Simulation summary

Cu4SbAs [P4mm], +1% uniaxial strain along [100]
functional: PET-OMAD-S (machine-learned potential)
energy relative to the unstrained cell: 0.444 meV/atom
uniaxial stress, positive in tension: 0.992 GPa